First-principles data

Formula; Space group; System; Functional; Remark; Result; experiment
PdAuIn (11-20); R-3m, #166; film 4.4 angstroms in thickness; DFT (r2SCAN); -; DOS within ~0.2 eV of E_F 0.525 states/eV per atom; -
Ru3Co2Cu (010); Amm2, #38; film 5.2 angstroms in thickness; DFT-PBEsol; -; magnetic moment 0.59 μB per atom; -
Zr4InN3; P63/mmc; P substituting for N (site 2 of 2), 1 in 18; DFT (LDA); -; DOS within ~0.4 eV of E_F 0.294 states/eV per atom; -
Zr3MoAl2N2; P3m1, #156; -; DFT-PBEsol; -; minimum optical phonon frequency ω_min at the Γ point (imaginary modes negative) 77.49 cm^-1; -
PrSn3; -; (111) film, about 8 Å thick; DFT-PBEsol; -; "spin polarization ratio near the Fermi energy 73.92 %; maximum atom-resolved spin moment 2.152 Bohr magnetons"; -
Sc2TeS; P63/mmc, #194; O_{i}⁰, simulation box of 32 atoms; MS-PBEl; -; DOS within ~0.4 eV of E_F 0.394 states/eV per atom; -
LaAu2ZnGa; I-4m2; (100) surface, 8.6 Å film; OFR2; -; work function φ 3.71 eV; -
Ti2Co; I4/mmm; (001) surface, 9.5 Å film; BEEF-vdW; doubtful: it includes the strain energy of another functional's geometry; surface energy per unit area 2.30 J/m2; -
alpha-V2O5; -; Ge_{O} (1-fold site), 1 of 20 replaced; hybrid DFT (HSE06); doubtful; computed widest gap in the density of states around E_F 0.729 eV; undoped V2O5 (Pmmn): band gap = 2.2 eV
BaPt2AsSb (010); P21/m, #11; film 9.3 angstroms in thickness; DFT (r2SCAN); doubtful: the cells may differ in a second way, such as a distortion that only some of them made, so their differences needn't come from the stated change; surface energy per unit area 0.68 J/m2; -
ZrCrAlC (11-20); P-6m2, #187; film 6.1 angstroms in thickness; hybrid DFT (HSE06); -; computed energy band gap 0.00 eV; -
HfTiS4; C2/m, #12; free-standing 2D crystal, 4-layer stack; HISS; -; computed energy band gap 1.56 eV; -